Simulation summary

| formula | system | method | remark | isotropic C-13 hyperfine coupling of the atom with the most spin (charge state +2) [MHz] |
|---|---|---|---|---|
| carbon on the oxygen site with added fluorine near the interface of a-SiO2 on a-InGaZnO4 | 1.7 Å deep in a-InGaZnO4, measured from interface 1 | DFT-HSE06 | one site in one model; this method missed its lab check | 110.3 |